Calculated properties

Calculations on Mn_In at the P core of the perfect 60° dislocation in indium phosphide InP [F-43m] (Burgers vector 1/2⟨110⟩, line along ⟨110⟩, glide plane (111), core structure: glide set, with a 5/7 ring and a single period, one defect per 16.7 Å of line) with HSE06 on r2SCAN geometries (remark: not checked against measurements) yield a most stable charge state at the dislocation core with the Fermi level 63% of the way up the gap of 2 e, a most stable charge state in the bulk with the Fermi level 63% of the way up the gap of -1 e and a charge transition level ε(0/-1) in the bulk, relative to the VBM of 0.11 eV.

With r2SCAN+rVV10 on r2SCAN geometries, we obtain for an extra Ag atom in organosilicate glass (SiCOH) with CH2 as a quarter of its bridges (Fermi level at mid-gap) (remark: not checked against measurements; the glass is a bond-switching model) an energetically favored charge state of 1 e.